| Crystal | Space group | Method | Result |
|---|---|---|---|
| MoCdPoO$_{6}$ | P$\bar{4}$2$_{1}$m, tetragonal | r²SCAN+rVV10 | conduction-band density-of-states effective mass 4.6 mₑ; N$_{C}$ (300 K) 2.5e+20 cm^-3; energy separation to the next conduction band 0.00 eV; hole mass 2.0 mₑ; valence-band density-of-states effective mass 4.5 mₑ; hole effective density of states (Nv) at 300 K 2.4e+20 cm^-3 |
| AlSiAsS | P3m1 | r²SCAN+rVV10 | conduction-band density-of-states effective mass 1.4 mₑ; N$_{C}$ (300 K) 4.2e+19 cm^-3; energy separation to the next conduction band 0.62 eV; hole mass 0.55 mₑ; valence-band density-of-states effective mass 1.3 mₑ; hole effective density of states (Nv) at 300 K 3.7e+19 cm^-3 |
| OsTb$_{4}$Br$_{4}$ | C2/c, monoclinic | r²SCAN+rVV10 | conduction-band density-of-states effective mass 6.5 mₑ; N$_{C}$ (300 K) 4.2e+20 cm^-3; energy separation to the next conduction band 0.00 eV; hole mass 1.9 mₑ; valence-band density-of-states effective mass 5.2 mₑ; hole effective density of states (Nv) at 300 K 3e+20 cm^-3 |
| CeBaLiSe$_{3}$ | Cmcm, orthorhombic | r²SCAN+rVV10 | conduction-band density-of-states effective mass 0.60 mₑ; N$_{C}$ (300 K) 1.2e+19 cm^-3; E(next same-spin CB) − E(lowest CB) 0.38 eV; valence-band density-of-states effective mass 22 mₑ; hole effective density of states (Nv) at 300 K 2.5e+21 cm^-3; energy offset ΔE to the next same-spin valence band 1.49 eV |
| CrIn$_{2}$YS$_{6}$ | R3, rhombohedral | r2SCAN | conduction-band density-of-states effective mass 4.4 mₑ; N$_{C}$ (300 K) 2.3e+20 cm^-3; E(next same-spin CB) − E(lowest CB) 0.01 eV; hole mass 3.3 mₑ; valence-band density-of-states effective mass 5.1 mₑ; hole effective density of states (Nv) at 300 K 2.9e+20 cm^-3 |
| SnRhLi$_{4}$O$_{6}$ | C2, monoclinic | r2SCAN | conduction-band density-of-states effective mass 17 mₑ; N$_{C}$ (300 K) 1.8e+21 cm^-3; E(next same-spin CB) − E(lowest CB) 2.22 eV; hole mass 4.0 mₑ; valence-band density-of-states effective mass 5.7 mₑ; hole effective density of states (Nv) at 300 K 3.4e+20 cm^-3 |
| MnZnAg$_{2}$O$_{4}$ | P2/m, monoclinic | r²SCAN+U | conduction-band density-of-states effective mass 3.8 mₑ; N$_{C}$ (300 K) 1.8e+20 cm^-3; E(next same-spin CB) − E(lowest CB) 0.79 eV; hole mass 1.2 mₑ; valence-band density-of-states effective mass 2.6 mₑ; hole effective density of states (Nv) at 300 K 1e+20 cm^-3 |
| PaIn$_{3}$Pb$_{2}$Te$_{6}$ | C2/m, monoclinic | r²SCAN+rVV10 | conduction-band density-of-states effective mass 20 mₑ; N$_{C}$ (300 K) 2.3e+21 cm^-3; energy separation to the next conduction band 0.07 eV; hole mass 0.83 mₑ; valence-band density-of-states effective mass 0.92 mₑ; hole effective density of states (Nv) at 300 K 2.2e+19 cm^-3 |
| UCeO$_{4}$ | R$\bar{3}$m, rhombohedral | r²SCAN+U | conduction-band density-of-states effective mass 5.0 mₑ; N$_{C}$ (300 K) 2.8e+20 cm^-3; E(next same-spin CB) − E(lowest CB) 0.05 eV; hole mass 5.9 mₑ; valence-band density-of-states effective mass 11 mₑ; hole effective density of states (Nv) at 300 K 9.1e+20 cm^-3 |
| Tl$_{2}$CsSb$_{2}$Cl$_{9}$ | P$\bar{3}$m1, trigonal | r²SCAN+rVV10 | conduction-band density-of-states effective mass 2.5 mₑ; N$_{C}$ (300 K) 9.7e+19 cm^-3; energy separation to the next conduction band 0.00 eV; hole mass 0.71 mₑ; valence-band density-of-states effective mass 0.84 mₑ; hole effective density of states (Nv) at 300 K 1.9e+19 cm^-3 |
| Hf$_{2}$PbSrO$_{6}$ | Imm2, orthorhombic | r2SCAN | conduction-band density-of-states effective mass 0.93 mₑ; N$_{C}$ (300 K) 2.3e+19 cm^-3; energy separation to the next conduction band 0.51 eV; hole mass 2.3 mₑ; valence-band density-of-states effective mass 4.1 mₑ; hole effective density of states (Nv) at 300 K 2.1e+20 cm^-3 |
| NaCs$_{2}$PO$_{4}$ | P2$_{1}$/m, monoclinic | r2SCAN | conduction-band density-of-states effective mass 0.42 mₑ; N$_{C}$ (300 K) 6.7e+18 cm^-3; energy separation to the next conduction band 0.43 eV; hole mass 9.0 mₑ; valence-band density-of-states effective mass 15 mₑ; hole effective density of states (Nv) at 300 K 1.5e+21 cm^-3 |